Calculated properties

Task: estimate the PBE result for Zn2TeSe (P-4m2) (-0.5% biaxial strain in the (100) plane).
Answer: lowest zone-centre optic mode frequency (negative when imaginary) 58.87 1/cm

Q: What does LDA give for trigonal Mg₃S₂Se (P3̄m1, no. 164) (ε_biax = +1% in the (112̄0) plane)?
A: The lowest zone-centre optic mode frequency (negative when imaginary) is 109.5 1/cm and the average ε∞ is 5.894.